DFT results

With DFT-r2SCAN, we obtain for Sr4Ru4O11 (space group Pm, monoclinic) a magnetic moment per atom of 0.42 μB/atom. Calculations on GaZr3N2 (space group P63/mmc) with DFT-r2SCAN yield a magnetic moment per atom of 0.00 μB/atom. Calculations on Cs2Sr2S3 (space group R-3m, rhombohedral) with optB86b-vdW yield a magnetic moment per atom of 0.00 μB/atom. With DFT-HSE06, we obtain for Mg4TcN5 (space group I-4, tetragonal) a magnetic moment per atom of 0.00 μB/atom. Calculations on Ca5YWO5NF6 (space group P1, triclinic) with r²SCAN+rVV10 yield a magnetic moment per atom of 0.00 μB/atom. Calculations on NbWB (space group Cmcm, orthorhombic) with DFT-r2SCAN yield a magnetic moment per atom of 0.00 μB/atom. With DFT-r2SCAN, we obtain for AcRh2Si2 (space group I4/mmm) a magnetic moment per atom of 0.00 μB/atom. With r²SCAN+rVV10, we obtain for Rh2GaAs (space group P21, monoclinic) a magnetic moment per atom of 0.00 μB/atom. Calculations on ZnGeO3 (space group Pbam) with r²SCAN+rVV10 yield a magnetic moment per atom of 0.00 μB/atom. With DFT-r2SCAN, we obtain for TiTlB (space group Cmcm, orthorhombic) a magnetic moment per atom of 0.00 μB/atom. With DFT-r2SCAN, we obtain for La4Cu2WO8Se2 (space group Ccce, orthorhombic) a magnetic moment per atom of 0.00 μB/atom. With DFT-r2SCAN, we obtain for Nb2SiP2 (space group Pmmn, orthorhombic) a magnetic moment per atom of 0.00 μB/atom.